First-principles data

interstitial F segregated to the NiAl(110)/WC-structured TaN(0001) interface with Ta termination of the TaN, most stable interstitial site, solute density one per 1.51 nm², cells matched 13:20 at the surfaces, in-plane twist 16.1°, TaN strains 1.5% and -0.6% / r²SCAN (remark: not checked against measurements; an idealized interface, with no sites tried inside the TaN) / segregation energy referenced to an interstitial site in bulk NiAl (negative values favor segregation): -1.49 eV
initially clean Mo(100) after adsorption of 15.2 F atoms per nm², removal of one surface atom as Mo(g), 0.79 nm² supercell / rev-vdW-DF2//r²SCAN+rVV10 (remark: not checked against measurements; an upper bound; r2SCAN+rVV10's magnetism here may be an artefact) / E$_{rem}$, lowest value among the sites found, any ligands sourced from the surface: 8.02 eV
layered perovskite Sr$_{3}$Ti$_{2}$O$_{7}$ (Ruddlesden-Popper type) with Ba occupying 2 of the Sr sites in every 2 formula units, lowest-energy arrangement identified, zero stress, space group I4/mmm / r²SCAN+rVV10 (remark: not checked against measurements) / effective coordination number (ECN) of barium: 12.0 / maximum displacement d$_{max}$ of Ba from its ideal site: 0.00 Å / average bond length at the Ti sites: 1.970 Å / min. Ti bond length: 1.930 Å / effective coordination number (ECN) of titanium: 5.9 / maximum displacement d$_{max}$ of Ti from its ideal site: 0.09 Å
Pca2₁ ZrO$_{2}$ with 6.25% Nb on cation sites and 3.12% N on anion sites, no applied stress, random alloy modelled by one Zr$_{30}$Nb$_{2}$O$_{62}$N$_{2}$ SQS, single-domain, axis convention: 1 the longest axis, 3 parallel to P on the fluorite-referenced branch / r²SCAN+rVV10 (remark: not checked against measurements) / elastic stiffness coefficient c11 (Voigt notation): 364 GPa / elastic stiffness coefficient c22 (Voigt notation): 386 GPa / elastic stiffness coefficient c33 (Voigt notation): 381 GPa / elastic stiffness coefficient c23 (Voigt notation): 126 GPa / elastic stiffness coefficient c13 (Voigt notation): 105 GPa / elastic stiffness coefficient c12 (Voigt notation): 137 GPa
Pca2₁ Hf$_{0.5}$Zr$_{0.5}$O$_{2}$ with 12.5% Al on cation sites and 6.25% F on anion sites, no applied stress, random alloy modelled by one Hf$_{14}$Zr$_{14}$Al$_{4}$O$_{60}$F$_{4}$ SQS, single-domain, axis convention: 1 the longest axis, 3 parallel to P on the fluorite-referenced branch / r²SCAN+rVV10 (remark: not checked against measurements; a more distorted form of the stress-free polar phase is lower) / elastic stiffness coefficient c11 (Voigt notation): 290 GPa / elastic stiffness coefficient c22 (Voigt notation): 373 GPa / elastic stiffness coefficient c33 (Voigt notation): 376 GPa / elastic stiffness coefficient c23 (Voigt notation): 128 GPa / elastic stiffness coefficient c13 (Voigt notation): 79 GPa / elastic stiffness coefficient c12 (Voigt notation): 116 GPa
[Cu(S$_{2}$O$_{3}$)(H$_{2}$O)$_{3}$](aq), square pyramidal, doublet, ligand bound by 1 S and 1 sulfuryl O; ligand, in any protonation state: thiosulfate / B3LYP-D4/C-PCM with no outer waters / bond length from Cu to the ligand's sulfuryl O: 2.007 Å / r(Cu–S_lig): 2.324 Å / minimum Cu–O(H2O) bond distance: 2.032 Å / largest Cu–O$_{w}$ bond distance: 2.286 Å
uncovered monoclinic HfO$_{2}$ (-111), ligand transfer O* + SF4 → O-SF3* + F*, which hands F to a top Hf atom (originally bonded to 6 O), 1.31 nm² supercell / ωB97M-V//r²SCAN+rVV10 (remark: not checked against measurements) / energy of the product relative to the separated reactants: -1.91 eV / best-site reaction energy, ΔE$_{r}$, with the separated reactants as the zero of energy: -2.01 eV
amorphous InGaZnO$_{4}$ cooled from the melt at 3 K/ps, Zn atom (bonded to 4 O at 1.94 to 1.97 Å), no defects, quench #2 / r²SCAN (remark: such values missed their lab check; a learned potential made the glass) / ⁶⁷Zn quadrupolar coupling constant C_Q: -12.8 MHz / quadrupolar asymmetry parameter η$_{Q}$: 0.63
gas-phase DEA reaction e⁻ + MnBr → Mn + Br⁻ / r²SCAN-D4//ωB97X-D3(BJ) (remark: not checked against measurements) / thermodynamic energy threshold E$_{thr}$ at 0 K: 0.20 eV
clean TiN(100), bis(cyclopentadienyl)ruthenium adsorbed, surface cell area 1.16 nm² / transition-state theory on rev-vdW-DF2//r²SCAN+rVV10 (remark: not checked against measurements) / Arrhenius activation energy of molecular desorption at 250 °C: 0.51 eV / 150 °C rate constant for desorption as the intact molecule, as log10(k/s⁻¹): 9.9 / 250 °C rate constant for desorption as the intact molecule, as log10(k/s⁻¹): 11.1 / 350 °C rate constant for desorption as the intact molecule, as log10(k/s⁻¹): 11.8 / 450 °C rate constant for desorption as the intact molecule, as log10(k/s⁻¹): 12.4
reaction Ti(N(CH3)2)* → Ti* + N(CH3)2* on Si-terminated C49-TiSi2(021) (axes a < c < b) / RPBE//rev-vdW-DF2 (remark: this method puts whole depositions too far uphill) / Δ$_{r}$E for separately adsorbed species: 0.68 eV
a parallel bilayer of InSe midway between AbbA BccB and AbbA CaaC stacking, at -1% biaxial strain, sites lettered from the bottom, anions in capitals / HSE06-D3(BJ) on r²SCAN+rVV10 geometries (remark: not checked against measurements; sensitive to the layer spacing, which this method didn't relax) / stacking energy relative to AbbA BccB: 27.87 meV per unit cell
a 5-layer stack of BN in Ab Ca Ac Ca Ab stacking, sites lettered from the bottom, anions in capitals / DFT-LDA (remark: not checked against measurements; the LDA lacks long-range dispersion) / binding energy per pair of adjacent layers: 10.19 meV/Å^2
one Mn atom on free-standing pristine monolayer 1T-ZrS2 / HSE06+rVV10 on r²SCAN+rVV10 geometries (remark: the same calculation in r2SCAN+rVV10 missed its lab check; may not be converged) / E$_{sheet}$ + E$_{free}$ atom − E$_{sheet}$+atom at the most stable site: 2.33 eV / saddle-point energy for permeation relative to the free atom: 0.65 eV
isolated Nb⁰–Sb⁰ atom pair, lowest electronic state found, unrestricted calculation / scalar-relativistic ωB97M-V (remark: unlike r2SCAN's) / net unpaired electron count at an internuclear distance of 0.4 Å: 0.00 / net unpaired electron count at an internuclear distance of 0.45 Å: 0.00 / net unpaired electron count at an internuclear distance of 1.3 Å: 0.00
bare (110) face of tungsten, reaction MoCl5 → MoCl4* + Cl* at a full inhibitor layer of 3-hexyne (bound by hexyne → C6H9* + ½ H2; 3.4 per nm²), cell footprint 1.48 nm², gas pressure set to 10 Pa / transition-state theory on r²SCAN+rVV10 (remark: not checked against measurements; each molecule is taken to wait as the bound ion; from a constrained structure, not a true saddle; the adsorbed precursor is ionized, so this holds only at about one per cell; the inhibitors move aside, over an unknown barrier; the top may be a constrained point on the way into the layer; with estimated vibrations) / Arrhenius activation energy of the surface reaction starting from the adsorbed state at 400 °C: 1.61 eV / log10 of the prefactor of the reaction from the adsorbed state in s⁻¹ at 400 °C: 12.2 / log10 of the first-order rate constant for reaction of the adsorbed species, in s⁻¹, at 400 °C: 0.2 / lg(r$_{f}$ / s⁻¹) per site, reverse reaction excluded, T = 400 °C: -2.1
reaction Rh(acac)(CO)2* → Rh(acac)(CO)* + CO* on Rh(111) precovered with 10.2 O per nm², 1.57 nm² cell, acac: acetylacetonate / rev-vdW-DF2 (remark: this method missed its lab check on clean surfaces' barriers; DFT didn't follow the whole path; it binds differently on the clean surface) / change in apparent activation energy relative to the clean surface, both measured from the gas phase: 2.27 eV
zinc-blende InAs in F-43m, interstitial Pt, in the growth that favours it most, with chemical potentials relative to the elements of -1.06 eV for Pt / r²SCAN+rVV10 with HSE06 band edges (remark: a lower state may be missing; not checked against measurements) / formation energy at the VBM for charge state +1: 2.23 eV / formation energy at the VBM for charge state 0: 2.54 eV / formation energy for E$_{F}$ in the middle of the band gap: 2.45 eV
P63mc ZnO containing 1.2×10²¹ cm⁻³ of Zr_Zn substitutional defects (2.78% of Zn sites), periodic dopants in the neutral charge state, lattice vectors of the r2SCAN-relaxed undoped host / r²SCAN (remark: the same calculation in HSE06 missed its lab check) / spin-orbit correction to the optical effective mass m*$_{opt}$ in a rigid-band model of the pristine host at equal electron density: 0.0 %
Si-Si oxidation in SiH(GeH$_{3}$)(SiH$_{3}$)-SiH$_{3}$ (SiGe model cluster) by H$_{2}$O$_{2}$(aq), 1 M etchant plus 3 more explicit water molecules, one-step oxidation channel, not the lowest channel identified / LC-ωPBE-D3(BJ)/SMD//B3LYP-D4 (remark: this method missed its lab check) / largest free energy barrier at 25 °C measured from the reactants or any preceding minimum: 164.3 kJ mol⁻¹
hexagonal La$_{2}$O$_{3}$ in P-3m1, Ni$_\text{i}$ / r²SCAN / Bader charge of the Ni atom in charge state +4: 1.36 e / Bader charge of the Ni atom in charge state +3: 1.16 e / Bader charge of the Ni atom in charge state +2: 1.08 e / Bader charge of the Ni atom in charge state +1: 0.65 e / Bader charge of the Ni atom in charge state 0: 0.14 e / Bader charge of the Ni atom in charge state -2: -0.46 e
polar o-phase (Pca21) ZrO$_{2}$ containing uncompensated O vacancies at a site concentration of 3.12%, lowest unconstrained ferroelectric switching pathway identified for 32 f.u., Zr$_{32}$O$_{62}$ supercell, zero external stress / r²SCAN+rVV10 / volume per cation at the transition state: 33.88 Å^3 / calculated energy gap (at the transition state): 1.35 eV
amorphous mixed oxide of indium, gallium and zinc in the atomic proportions 2:1:3, H atom (neighbours Zn at 1.69 Å (which has 3 O), In at 2.10 Å (4 O); nearest O at 2.75 and 2.83 Å) at an O vacancy holding one H (charge 0; as H on metal; the missing O was bonded to 2 In, 1 Ga and 1 Zn; nearest metals Zn at 2.1 Å, In at 2.2 Å, In at 2.2 Å, Ga at 2.2 Å and Zn at 3.4 Å) / r²SCAN (remark: not checked against measurements; a learned potential made the glass; this form is never the stable one in HSE06) / one-third of the trace of the ¹H hyperfine tensor: 131 MHz / weakest principal hyperfine coupling to the hydrogen-1 nucleus: 127 MHz / middle eigenvalue of the ¹H hyperfine matrix (ordered by magnitude): 129 MHz / principal hyperfine parameter A$_{ii}$ of ¹H (largest in magnitude): 138 MHz
Ru lattice-matched in-plane to an V(110) substrate / rev-vdW-DF2 (remark: the same calculation in r2SCAN+rVV10 missed its lab check on wetting) / film growth energy per atom for ML 1 with unstrained bulk metal as the reference (negative sign = wetting): -0.24 eV / formation energy per atom of monolayer 2 relative to the unstrained bulk metal: 0.60 eV / formation energy per atom of monolayer 3 relative to the unstrained bulk metal: 0.29 eV / energy per unit area to cover the bare substrate with one monolayer taken from the bulk metal: -0.62 J m⁻² / E$_{b}$(1 ML) = (E$_{slab}$ + N E$_{atom}$ − E$_{ML}$/slab)/N: 7.40 eV / burial energy per atom of the first monolayer, below the substrate's top layer: 0.15 eV